Calculated properties

With SevenNet-0 (machine-learned potential), we obtain for cubic Ba2CeO6Ru (Fm-3m) a bulk modulus of 127 GPa.
Calculations on rhombohedral SnS2 (tin(IV) sulfide) (R-3m) (+0.8% (0001) biaxial strain) with rVV10 yield an energy relative to the unstrained cell of 1.222 meV/atom and a mean in-plane stress, positive in tension of 1.023 GPa.
With r²SCANh, we obtain for trigonal F2O6P2Te (P-3) (-1% (0001) biaxial strain) a computed band gap of 5.12 eV.
Calculations on tetragonal AlGaNb2Sb2 (P-4m2) with GGA-PBEsol yield a volume of 19.0 Å³/atom.
Calculations on vacancy-ordered double perovskite rubidium hexachlorostannate (uniaxial strain ∥ [001]: +1%) with MACE-MPA-0 (machine-learned potential) yield an energy relative to the unstrained cell of 0.092 meV/atom and a uniaxial stress, positive in tension of 0.096 GPa.
Calculations on monoclinic Ba2PdPtTe2 (Pc) with HSE yield a hole mass (harmonic mean over directions) of 0.208 m_e and an energy of mixing from BaPdTe and BaPtTe in the I41md structure of 0.690 meV/atom.
Calculations on orthorhombic BaCaIn2N2 (Imma) with PET-OMAD-S (machine-learned potential) (remark: without LO-TO splitting) yield a top optical phonon of 591 cm-1.
With r²SCAN, we obtain for monoclinic HgPb2Se6Sn3 (C2/m) (uniaxial strain ∥ [010]: -2%) (remark: without LO-TO splitting) a top optical phonon of 180 cm-1.
With LDA, we obtain for trigonal Al5GaN6 (P31m) a mean electron mass of 0.31 m_e.
With GGA-PBEsol, we obtain for tetragonal FePdScZr (I4/mmm) a net moment of 0.03 μB/atom.
Calculations on orthorhombic Al3RuTiW (Amm2) with GGA-PBEsol yield a computed band gap of 0.00 eV.
With HISS+SOC, we obtain for trigonal Hf2SeTe5Zr (P3m1) (under an applied pressure of 8 GPa) a density of states within about 0.2 eV of the Fermi level of 0.190 states/eV per atom.